Computed values

La$_3$Pd$_6$Zn$_2$Al, (10$\bar{1}$0) slab, approximately 10 Å thick, indexed in the ordered unit cell, with Y on the outermost La sites; r2SCAN meta-GGA (remark: doubtful: the cells may differ in a second way, such as a distortion that only some of them made, so their differences needn't come from the stated change); WF 4.05 eV
Co$_2$AlSi$_2$ [No. 164], (10$\bar{1}$0) face, 10.1 Å thick layer; v2-sregTM; WF 4.81 eV